compound; case; method; remark; result
GaSb (F-43m) with In on 3.12% of the Ga sites (5.5×10²⁰ cm⁻³); periodic array of neutral dopants, at the undoped r2SCAN+rVV10 lattice, no spin-orbit coupling; TASK on r²SCAN geometries; not checked against measurements; "calculated forbidden energy gap of the dopant-free host 0.891 eV; calculated E_LUMO − E_HOMO of the doped cell over the sampled k-points 0.894 eV"
Ir(111) with no preadsorbed species; gain peak (mostly the umbrella of CH3 bonded to Si) in the infrared difference spectrum (after less before, reacting groups only, field normal to the surface, 20 cm-1 line width) of the step SiHMe3 → SiMe3* + H*, 1.0 nm² per periodic cell; r²SCAN+rVV10; "such values missed their lab check in r2SCAN+rVV10; the product may have lower forms"; harmonic frequency 1257 cm⁻¹
amorphous 5:1:6 indium-gallium-zinc oxide; "In atom (bonded to 6 O; 2.67 Å from the defect) at interstitial H (charge +1; as a hydroxyl; nearest metals In at 2.4 Å, Zn at 2.5 Å, In at 2.6 Å, In at 2.7 Å and In at 3.0 Å)"; r2SCAN; "such values missed their lab check, which had only other elements; a learned potential made the glass"; "indium-115 quadrupolar coupling C_Q 238 MHz; ηQ 0.80"
Sb-doped InAs (F-43m, 6.25% of As sites substituted, 1.1×10²¹ cm⁻³); neutral dopants in a periodic supercell, lattice constants fixed at the undoped r2SCAN+rVV10 values, without SOC; LAK on r²SCAN geometries; the same calculation in HSE06 missed its lab check; calculated bandgap shift upon doping, measured between the host-like band edges 0.018 eV
[NbO(C2H3O2)(C2H4O2)(OH)2(H2O)](aq); "distorted octahedral, singlet, ligand bound by 2 carboxyl O, protonated at carboxyl O; ligand, in any protonation state: acetate"; ωB97M-V/SMD//B3LYP-D4 with no outer waters; -; IAO charge on the most positive H 0.434 e
Al2O3 on the As-terminated In0.5Ga0.5As(001) surface; "In atom (bonded to 1 H at 2.11 Å and 3 As at 2.56 to 2.58 Å; bonded to the added H; 8.0 Å into the In0.5Ga0.5As from the interface) at interstitial H (charge +1; 9.0 Å into the In0.5Ga0.5As from the interface) in a stack"; HSE06 ΔSCF; "atoms' shifts narrowly missed their lab check; one small model of the interface; the alloy is an ordered stand-in"; shift in the indium 3d core-electron binding energy from its mean inside the pristine In0.5Ga0.5As 0.75 eV
substitutional Y on the W site in amorphous W2C; average over sites; r2SCAN; a learned potential made the glass; "Bader effective charge of Y, positive for electron loss 1.52 e; Bader atomic volume of Y 12.6 Å3; magnetic moment per Y atom 0 Bohr magnetons; shortest Y–X distance (X = any atom) 2.38 Å"
the aqueous cleavage of the Si-N bond of Si(NH2)2(OH)-NHSiH3 (a cluster model of silicon nitride) by F⁻; 4 further explicit waters, etchant at 1 mol/L, an alternative to the lowest path found, associative path; PBE0-D3(BJ)/SMD//B3LYP-D4; "this method missed its lab check; ωB97M-V's Si-N barriers are far below those from measured etch rates"; Δ‡G at 25 °C (greatest increase from the reactants or any preceding local minimum) 77.9 kJ mol⁻¹
thermal ALD of NiAl on Al-terminated NiAl(100) from Ni(tmeda)Cl2, then Al(CH3)2Cl, then H2; doses: 10 Pa for 2 s then 100 Pa for 10 s then 100 Pa for 10 s, with 5 s purges, tmeda: tetramethylethylenediamine; a mean-field microkinetic model on optB88-vdW//rev-vdW-DF2 (worse than guessing on published processes); "this model missed its lab check; growth from the precursor alone may be false; the precursor already loosens a ligand as it lands; the model has no sink for the precursor's carbon, so any that stays limits growth; saturation is unsure, as dense layers rebuild the surface; no growth of NiAl, with solid C favoured; that may be false, as this functional puts deposition too far uphill; the precursor alone deposits more if its residues can form a compound; a gap in growth may be false, as a full layer can jam in the model"; "net growth per cycle (GPC) of Al at 400 °C 0.20 atoms/nm²; net growth per cycle (GPC) of Ni at 400 °C 0.12 atoms/nm²"
charge-compensated Eu-doped tetragonal HfO2 (P42/nmc) with Eu on 12.5% of cation sites and vacancies on 3.12% of O sites; 0 GPa, Hf28Eu4O62 quasirandom supercell, single configuration; r²SCAN+rVV10; "this method missed its lab check; the tetragonal cell is distorted, and is tetragonal only on average"; energy relative to the polar o-phase (Pca2_1) -17.9 meV per formula unit
SiH3CH3* dissociation to CH3* and SiH3* on the Si-terminated TaSi2(10-12) surface at a precoverage of 15.7 F nm⁻²; slab cell with a surface area of 1.53 nm²; RPBE//rev-vdW-DF2; "the surface itself rearranges; the layer rearranges into a lower form than its reference; the layer has a lower arrangement that the search missed; the barrier may be too high, as the path starts above the reactants' lowest state; counts from the reactant's rearranged layer; the top may be too high, as its layer is in a higher form than the reactant's; the search may have missed a lower arrangement of the layer; may include a further rebuilding of the surface; the reactant is unbound in this method, so this means little"; ETS − EIS, with the adsorbed reactant as initial state 1.85 eV
O diffusion along the coincidence interface of Ru(0001) with N-terminated WC-type TaN(0001); surface cell ratio 16:13, misorientation 13.9°, ε1 = 2.2% and ε2 = 2.2% in TaN; r2SCAN; "this method missed its lab check; an idealized interface"; ΔE_seg (reference: most stable solute site in bulk Ru, negative = segregation favored) -2.10 eV